Simulation summary

With HSE06 (partly with r2SCAN force constants) + T-matrix and Boltzmann transport, we obtain for interstitial Mo in diamond cubic Si (Fd-3m) (neutral) (remark: the same calculation in r2SCAN missed its lab check; from a small supercell, whose images affect the defect strongly) a defect concentration for a 10% reduction in lattice thermal conductivity at 300 K of 4.3e+18 per cm³ and a defect concentration for a 50% reduction in lattice thermal conductivity at 300 K of 6.1e+19 per cm³.
Calculations on a Ge substitutional on Zn (Ge_Zn) in GaInZnO4 (R3m) (ordered cell, q = +2, no phonon-electron scattering, isotropic average) with HSE06 (partly with r2SCAN force constants) + T-matrix and Boltzmann transport (remark: the same calculation in r2SCAN missed its lab check on dopants that give free carriers; the defect's scattering is probably a little low; the real, disordered material conducts heat much less well) yield a defect concentration for a 10% reduction in lattice thermal conductivity at 300 K of 4.5e+19 per cm³.
Calculations on F on a lattice site (F_C) in C (Fd-3m) (charge state q = 0, spin S = 1/2) with r2SCAN + T-matrix and Boltzmann transport (remark: this method missed its lab check; leaves out scattering by the defect's spin or reorientation) yield a defect concentration for a 10% reduction in lattice thermal conductivity at 300 K of 1.7e+18 per cm³ and a defect concentration for a 50% reduction in lattice thermal conductivity at 300 K of 2.4e+19 per cm³.
With r2SCAN + T-matrix and Boltzmann transport, we obtain for a B substitutional on N (B_N) in 2H-AlN (q = +4, B relaxed off-site to a vacancy–interstitial-like geometry, no electron–phonon scattering, isotropic average) (remark: this method missed its lab check on dopants that give free carriers; the defect's scattering is probably a little low) a defect concentration for a 10% reduction in lattice thermal conductivity at 300 K of 2.5e+18 per cm³ and a defect concentration for a 50% reduction in lattice thermal conductivity at 300 K of 3.4e+19 per cm³.
Calculations on interstitial Ni in zinc-blende GaAs (F-43m) (neutral) with PBEsol (partly with r2SCAN force constants) + T-matrix and Boltzmann transport (remark: the same calculation in r2SCAN missed its lab check; rough, as an atom is too loosely held to be harmonic) yield a defect concentration for a 10% reduction in lattice thermal conductivity at 300 K of 1e+19 per cm³ and a defect concentration for a 50% reduction in lattice thermal conductivity at 300 K of 2.2e+20 per cm³.
Calculations on an O substitutional on C (O_C) in 4H-SiC (P6_3mc) (4H polytype, C(h) site, q = +1, 1 unpaired electron, no phonon-carrier scattering, directionally averaged) with r2SCAN + T-matrix and Boltzmann transport (remark: this method missed its lab check on dopants that give free carriers; the defect's scattering is probably a little low; leaves out scattering by the defect's spin or reorientation) yield a defect concentration for a 10% reduction in lattice thermal conductivity at 300 K of 5.5e+18 per cm³ and a defect concentration for a 50% reduction in lattice thermal conductivity at 300 K of 9.4e+19 per cm³.
Calculations on a Be substitutional on Ge (Be_Ge) in zincblende GeSi (F-43m) (ordered structure, -2 charge state, electron-phonon scattering neglected) with r2SCAN + T-matrix and Boltzmann transport (remark: this method missed its lab check on dopants that give free carriers; the real, disordered material conducts heat much less well) yield a defect concentration for a 10% reduction in lattice thermal conductivity at 300 K of 1.4e+19 per cm³ and a defect concentration for a 50% reduction in lattice thermal conductivity at 300 K of 1.8e+20 per cm³.
With PBEsol (partly with r2SCAN force constants) + T-matrix and Boltzmann transport, we obtain for a H interstitial defect (H_i) in α-Al2O3 (q = +1, without phonon-carrier scattering, orientational average) (remark: the same calculation in r2SCAN missed its lab check on dopants that give free carriers; the defect's scattering is probably a little low) a defect concentration for a 10% reduction in lattice thermal conductivity at 300 K of 1.4e+20 per cm³.
Calculations on Mo on Al's site in zinc-blende AlAs (F-43m) (charge +1, 2 unpaired electrons, no free-carrier scattering) with HSE06 (partly with r2SCAN force constants) + T-matrix and Boltzmann transport (remark: the same calculation in r2SCAN missed its lab check on dopants that give free carriers; the defect's scattering is probably a little low; leaves out scattering by the defect's spin or reorientation) yield a defect concentration for a 10% reduction in lattice thermal conductivity at 300 K of 3.9e+18 per cm³ and a defect concentration for a 50% reduction in lattice thermal conductivity at 300 K of 5.6e+19 per cm³.
Calculations on a Fe interstitial defect (Fe_i) in m-HfO2 (charge state +3, 3 unpaired electrons, free-carrier scattering neglected, directionally averaged) with r2SCAN + T-matrix and Boltzmann transport (remark: this method missed its lab check on dopants that give free carriers; the defect's scattering is probably a little low; leaves out scattering by the defect's spin or reorientation; the host's anharmonic force constants fit less well than usual) yield a defect concentration for a 10% reduction in lattice thermal conductivity at 300 K of 3.5e+19 per cm³ and a defect concentration for a 50% reduction in lattice thermal conductivity at 300 K of 5.5e+20 per cm³.
Calculations on a Mg interstitial defect (Mg_i) in c-BN (defect charge +2, carrier-phonon scattering not included) with PBEsol (partly with r2SCAN force constants) + T-matrix and Boltzmann transport (remark: the same calculation in r2SCAN missed its lab check on dopants that give free carriers; the defect's scattering is probably a little low; from a small supercell, whose images affect the defect strongly) yield a defect concentration for a 10% reduction in lattice thermal conductivity at 300 K of 2.6e+18 per cm³ and a defect concentration for a 50% reduction in lattice thermal conductivity at 300 K of 4e+19 per cm³.
Calculations on Br on a lattice site (Br_Ge) in Ge-I (defect charge +1, carrier-phonon scattering not included) with r2SCAN + T-matrix and Boltzmann transport (remark: this method missed its lab check on dopants that give free carriers; rough, as its electronic state depends on the k-points; rough, as an atom is too loosely held to be harmonic) yield a defect concentration for a 10% reduction in lattice thermal conductivity at 300 K of 4.3e+18 per cm³ and a defect concentration for a 50% reduction in lattice thermal conductivity at 300 K of 8.1e+19 per cm³.
With PBEsol (partly with r2SCAN force constants) + T-matrix and Boltzmann transport, we obtain for a Sn substitutional on P (Sn_P) in zincblende GaP (F-43m) (defect charge -1, carrier-phonon scattering not included) (remark: the same calculation in r2SCAN missed its lab check on dopants that give free carriers; the defect's scattering is probably a little low) a defect concentration for a 10% reduction in lattice thermal conductivity at 300 K of 1.3e+18 per cm³ and a defect concentration for a 50% reduction in lattice thermal conductivity at 300 K of 3.6e+19 per cm³.
Calculations on Sb on Mg's site in MgO (Fm-3m) (charge +3, no free-carrier scattering) with r2SCAN + T-matrix and Boltzmann transport (remark: this method missed its lab check on dopants that give free carriers; the defect's scattering is probably a little low) yield a defect concentration for a 10% reduction in lattice thermal conductivity at 300 K of 1.9e+19 per cm³ and a defect concentration for a 50% reduction in lattice thermal conductivity at 300 K of 2.5e+20 per cm³.